First-principles data

At the DFT (r2SCAN) level, a substitutional Cr impurity at the W site (next to 6 Te) in WSTe [P6̄m2] (12.5% Cr) (remark: doubtful) shows a computed HOMO-LUMO gap of 0.026 eV.
According to PBE0, a neutral Pb vacancy (site 2 of 3) in PbSiC2 [P3m1] (36-atom cell) (remark: doubtful: the moment doesn't fit the electron count, so bands are partly filled on this k-mesh) has a computed HOMO-LUMO gap of 0.000 eV, a total spin moment ms of the cell of 3 Bohr magnetons and a max. atomic spin moment ms of 0.399 Bohr magnetons.
According to rSCAN, Al substituting for Sn (next to 3 Ge and 1 Si) in Sn3Ge5Si4 [P3m1] (16.7% Al) has a computed HOMO-LUMO gap of 0.000 eV.
According to PBEsol+U, a substitutional Mn impurity at the Zn site (site 1 of 2) in magnesium cadmium zinc oxide (Mg₂CdZn₂O₅) [R3m] (25% Mn) has a computed HOMO-LUMO gap of 0.000 eV.
At the DFT (LDA) level, a neutral Si vacancy (site 1 of 5) in Sn₄Ge₃Si₅ [Cm] (36-atom cell) (remark: doubtful) shows a computed HOMO-LUMO gap of 0.000 eV.
According to PBE+D3(BJ), Mo substituting for W (site 3 of 4) in W4SSe7 [P3m1] (1 in 12) has a computed HOMO-LUMO gap of 0.744 eV.
At the HSE06+D3(BJ) level, a neutral Sb vacancy (next to 1 Ga and 3 In) in InGaPSb [R3m] (32-atom cell) (remark: doubtful: the moment doesn't fit the electron count, so bands are partly filled on this k-mesh) shows a computed HOMO-LUMO gap of 0.000 eV, a total spin moment ms of the cell of 0.754 Bohr magnetons and a max. atomic spin moment ms of 0.051 Bohr magnetons.
According to DFT (LDA), a substitutional Si impurity at the P site (site 3 of 3) in In₃Ga₂P₃As₂ [Cm] (1 in 9) has a computed HOMO-LUMO gap of 0.000 eV.
At the DFT-PBE level, a substitutional Hg impurity at the Tl site in thallium bismuth selenide (TlBiSe₂) [R3̄m] (under +2% of biaxial strain in the (0001) plane (on the ordered crystal's own axes), 1 in 7) shows a computed HOMO-LUMO gap of 0.000 eV.
According to HSE06@PBE, neutral Au on the Ag site in potassium silver gold antimonide (K₄AgAuSb₂) [C2/m] (32-atom cell) has a computed HOMO-LUMO gap of 1.515 eV.
At the BLYP+D3(BJ) level, a substitutional Zn impurity at the In site (site 3 of 3) in ordered In₀.₇₅Ga₀.₂₅As [R3m] (16.7% Zn) shows a computed HOMO-LUMO gap of 0.000 eV.
According to DFT-PBEsol, a neutral Sn interstitial in SiSn [P1] (24-atom cell) has a computed HOMO-LUMO gap of 0.000 eV.
At the PBE0@PBE level, neutral Si on the Mg site (site 1 of 2) in Mg₄GeSiO₈ [P3m1] (28-atom cell) shows a computed HOMO-LUMO gap of 2.747 eV.
According to DFT (LDA), a substitutional Mg impurity at the Ga site in GaBP₂ [P3m1] (1 in 9) has a computed HOMO-LUMO gap of 0.000 eV.
At the HSE06@PBE level, Au substituting for Zn in Mg3Zn2O5 [C2/m] (1 in 6) shows a computed HOMO-LUMO gap of 1.771 eV, a total spin moment ms of the cell of 1 Bohr magnetons and a max. atomic spin moment ms of 0.468 Bohr magnetons.
At the HSEsol level, In₄AsSb₂P [Pm] shows a computed HOMO-LUMO gap of 0.085 eV.
At the hybrid DFT (HSE06) level, a substitutional vanadium impurity at the Mg site in MgHg₂STe₂ [P3m1] (1 in 4) (remark: doubtful: the moment doesn't fit the electron count, so bands are partly filled on this k-mesh) shows a computed HOMO-LUMO gap of 0.000 eV, a total spin moment ms of the cell of 2.5 Bohr magnetons and a max. atomic spin moment ms of 2.308 Bohr magnetons.
At the DFT-PBEsol level, a neutral S vacancy (site 4 of 4) in Pb4SnS4Te [Cm] (30-atom cell) shows a computed HOMO-LUMO gap of 0.095 eV.
At the HSE06@PBE level, a substitutional P impurity at the O site (site 2 of 3) in cesium aluminum oxide (Cs₃AlO₃) [P2₁/c] (1 in 12) shows a computed HOMO-LUMO gap of 1.546 eV, a total spin moment ms of the cell of 1 Bohr magnetons and a max. atomic spin moment ms of 0.259 Bohr magnetons.
At the HSE06@PBE level, a substitutional Cl impurity at the S site (6-fold site) in CsSbS₂ [P2₁/c] (12.5% Cl) shows a computed HOMO-LUMO gap of 1.200 eV, a total spin moment ms of the cell of 1 Bohr magnetons and a max. atomic spin moment ms of 0.249 Bohr magnetons.
At the hybrid DFT (HSE06) level, C [R-3m] shows a computed HOMO-LUMO gap of 0.052 eV.
At the PBE+U level, ordered W₀.₅Mo₀.₅O₃ [P4mm] shows a computed HOMO-LUMO gap of 0.076 eV.
At the DFT-PBE level, a substitutional C impurity at the N site (next to 3 Al and 3 Y) in yttrium scandium aluminum nitride (Y₂ScAlN₄) [R3m] (1 in 16) shows a computed HOMO-LUMO gap of 0.000 eV.
According to DFT (LDA), a neutral Ga vacancy in In2GaAs2Sb [Cm] (30-atom cell) has a computed HOMO-LUMO gap of 0.000 eV.